When V_O with added Se near the a-SiO2/a-InGaZnO4 interface (0.8 angstroms inside the InGaZnO4 (amorphous) from interface 1) is calculated with DFT-HSE06 (remark: one site in one model; a lower structure may be missing; includes a wider rearrangement of the stack; not checked against measurements), the passivation reaction energy (negative if exothermic) exchanging atoms with trigonal Se (Fermi level at mid-gap of amorphous InGaZnO4) is 0.63 eV and the passivation reaction energy (negative if exothermic) from H2Se, releasing H2, Fermi level at mid-gap of amorphous InGaZnO4 is 0.62 eV.